Q: What does LAK on r²SCAN geometries give for an O atom (bonded to 1 Ga and 2 Zn; 2.92 Å from the defect) at interstitial H (charge +1; as a hydroxyl; nearest metals Ga at 2.2 Å, Zn at 2.3 Å, Zn at 2.4 Å, In at 3.1 Å and Ga at 3.1 Å) in underdense amorphous InGaZnO<sub>4</sub> of density 4.75 g/cm³ (remark: such values missed their lab check; a learned potential made the glass; includes a lasting rearrangement of the glass)?
A: The ¹⁷O QCC (C_Q) is 4.90 MHz.